OFR2 run on Nb2CSe2 (space group R-3m), -2% biaxial strain in the (0001) plane finished: calculated band gap Eg = 0.00 eV